DFT results

Formula & System & Functional & Remark & Result \\
\hline
reaction RuCp2* → Ru(Cp)* + (Cp)* on Ru(0001) precovered with 7.5 H per nm² & slab area 1.59 × 10⁻¹⁴ cm² per cell & harmonic transition-state theory on RPBE//rev-vdW-DF2 & DFT didn't follow the whole path; may be too fast, as any rise to the separated fragments isn't counted; the reactant is unbound in this method, so this means little & log10 of the forward rate constant in s⁻¹ at 200 °C -4.0; log10 of the forward rate constant in s⁻¹ at 300 °C -1.1; log10 of the forward rate constant in s⁻¹ at 400 °C 0.9 \\
SiHN(CH3)2* → N(CH3)2* + SiH* on Mo(111) & - & harmonic transition-state theory on RPBE//rev-vdW-DF2 & - & log10 of the forward rate constant in s⁻¹ at 200 °C 9.7; log10 of the forward rate constant in s⁻¹ at 300 °C 10.4; log10 of the forward rate constant in s⁻¹ at 400 °C 10.9; base-10 logarithm of the per-site reverse rate constant in s⁻¹ at 300 °C and unit coverages 8.6 \\
reaction Rh(acac)3* → Rh(CH3C(O)CHC(CH2)O)(acac)2* + H* on Rh(111) precovered with 2.5 CH3 per nm² & 1.57 nm² cell, acac: acetylacetonate & harmonic transition-state theory on optB88-vdW//rev-vdW-DF2 & the same calculation in rev-vdW-DF2 missed its lab check on clean surfaces' barriers; the search may have missed a lower arrangement of the layer; may be too fast, as any rise to the separated fragments isn't counted & log10 of the forward rate constant in s⁻¹ at 200 °C 9.2; log10 of the forward rate constant in s⁻¹ at 300 °C 10.0; log10 of the forward rate constant in s⁻¹ at 400 °C 10.5 \\